Computed values

YAlGeO5 (Pbam), +1.12% shear strain between [100] and [001] by MACE-MPA-0 (machine-learned potential) → strain energy per atom 0.435 meV atom⁻¹, shear stress 1.131 GPa
La2Te2S (R-3m), +3% biaxial strain in the (0001) plane, other dimensions held by MACE-MPA-0+D3(BJ) (machine-learned potential) → strain energy per atom 11.77 meV atom⁻¹, mean in-plane normal stress in the tension-positive convention 1.734 GPa
GeSc2S2Te2 (Imm2), +1.5% uniaxial strain along [010] by r²SCAN+rVV10 → strain energy per atom 2.408 meV atom⁻¹, uniaxial stress (+ tensile, − compressive) 2.012 GPa
Mn3Ir (I4/mmm), +1.2% biaxial strain in the (001) plane by MACE-MPA-0 (machine-learned potential) → strain energy per atom 2.280 meV atom⁻¹, mean in-plane normal stress in the tension-positive convention 2.342 GPa
Ba2CoZnO2S2 (P3m1), +1.2% biaxial strain in the (0001) plane by MACE-MPA-0 (machine-learned potential) → strain energy per atom 1.937 meV atom⁻¹, mean in-plane normal stress in the tension-positive convention 1.156 GPa
zinc-blende MgTe, +1% biaxial strain in the (110) plane, other dimensions held by WC → strain energy per atom 1.695 meV atom⁻¹, mean in-plane normal stress in the tension-positive convention 0.776 GPa
AuCu2GaS4 (I-42m), +2% biaxial strain in the (001) plane by PET-OMat-S (machine-learned potential) → strain energy per atom 2.904 meV atom⁻¹, mean in-plane normal stress in the tension-positive convention 1.207 GPa
PtSi2O4 (P2_1/c), -2% uniaxial strain along [100] by r²SCAN+rVV10 → strain energy per atom 4.540 meV atom⁻¹, uniaxial stress (+ tensile, − compressive) -6.757 GPa